Computed values

Crystal; Symmetry; System; Method; Remark; Result
Ge1 O4 Zr1; No. 88; substitutional Ce on the Zr site (Ce_Zr), 1-in-4 replacement; DD-r²SCANH; -; "calculated widest gap near the Fermi level 4.492 eV; calculated gap between filled and empty levels 4.492 eV"
Al1 N1 Si1 Ti1; No. 186; -; HSE06 hybrid DFT; doubtful: it includes the strain energy of another functional's geometry; formation energy -0.4 eV/atom